DFT results

vdW-DF gives GaSiTe (#12) a volume of 30.0 Å³ per atom.
DFT (PBEsol) gives La4N2O3 (#12) a transverse speed of sound in a polycrystal of 2.450 km/s and an elastic Debye temperature of 307.3 K.
DFT (PBEsol) predicts that Cu2ZnIn2Se5 (copper zinc indium selenide) (#8) (remark: without LO-TO splitting) has a highest zone-center phonon frequency of 229 cm⁻¹.
hybrid DFT (HSE06) predicts that Cd3SSe2 (#9) has a calculated band gap of 1.66 eV.
EV93 gives SrCaMgP2 (strontium calcium magnesium phosphide) (#36) a mean electron effective mass of 0.38 electron masses.
PBEsol+D3(BJ) gives SrPbSn2O6 (strontium lead tin oxide) (#146) (-0.8% uniaxial strain along [0001]) a volume of 14.6 Å³ per atom.
mBEEF gives CaAuAs (calcium gold arsenide) (#189) a formation energy of -0.93 eV per atom.
DFT (PBEsol) gives In4NSb3 (#160) a volume of 29.5 Å³ per atom.
DFT (r2SCAN) predicts that SnC (tin carbide) (#136) (-0.5% uniaxial strain along [001]) has a calculated smallest direct gap of 1.282 eV.
DFT (r2SCAN) gives K2Na2SiCN4 (#8) a volume of 17.8 Å³ per atom.
DFT (r2SCAN) predicts that Pb4CdSnS6 (lead cadmium tin sulfide) (#164) has a hole mass (harmonic mean over directions) of 0.237 m_e.
DFT (PBEsol) predicts that LaNiAl4Ge2 (lanthanum nickel aluminum germanide) (#166) (+2% biaxial strain in the (0001) plane) has a density of states within about 0.2 eV of the Fermi level of 0.251 states/eV per atom, an energy relative to the unstrained cell of 8.660 meV/atom and a mean in-plane stress, positive in tension of 3.499 GPa.
r2SCAN+SOC predicts that W3Te4 (tungsten telluride) (#176) has a formation energy of 0.30 eV per atom.
SG4 gives alpha-quartz GeO2 (P3121) (-3% biaxial strain in the (0001) plane) an energy relative to the unstrained cell of 6.162 meV/atom and a mean in-plane stress, positive in tension of -2.107 GPa.
DFT-LDA predicts that Cu2C (copper carbide) (#225) has a lowest optical phonon at the zone centre (negative if imaginary) of 225.1 cm⁻¹.
PET-OMat-S (machine-learned potential) gives the Hf-Ti-Hg compound HfTi2Hg3 (#123) (remark: without LO-TO splitting) a highest zone-center phonon frequency of 190 cm⁻¹.
hybrid DFT (HSE06) predicts that Fr2PI5 (I4mm) has a calculated band gap of 2.61 eV.
PET-OMAD-S (machine-learned potential) predicts that Li2BaMg2Ga2 (R-3m) has an elastic constant C44 of 13.73 GPa, a Poisson's ratio (Hill average) of 0.265, a longitudinal speed of sound in a polycrystal of 3.849 km/s, a transverse speed of sound in a polycrystal of 2.176 km/s and an elastic Debye temperature of 251.2 K.
r2SCAN+SOC gives NaErO2 (I41/amd) a net magnetic moment of 0.74 μB per atom.
HSE06+D3(BJ) gives Ga5Al3TeSe7 (P3m1) a calculated band gap of 1.03 eV.
DFT (r2SCAN) gives Hg5SSeTe3 (#160) (+2% uniaxial strain along [0001]) (remark: without LO-TO splitting) a highest zone-center phonon frequency of 236 cm⁻¹.
SevenNet-l3i5 (machine-learned potential) predicts that the Au-Pd-In compound Au2Pd3In (#187) has a formation energy of 0.03 eV per atom.
GFN1-xTB (tight binding) predicts that In3Ga2AlP6 (P-4m2) has a shear modulus (Hill average) of 30.73 GPa, a Young's modulus (Hill average) of 80.70 GPa, an elastic constant C11 of 118.7 GPa, an elastic constant C12 of 40.88 GPa, an elastic constant C13 of 57.43 GPa and an elastic constant C33 of 98.86 GPa.
PET-OMat-S (machine-learned potential) gives the Sc-Hf-Zr-Ni compound Sc3HfZr2Ni6 (#12) (remark: doubtful: the cells may differ in a second way, such as a distortion that only some of them made, so their differences needn't come from the stated change) a highest zone-centre vibration of the computed cell of 230.1 cm⁻¹.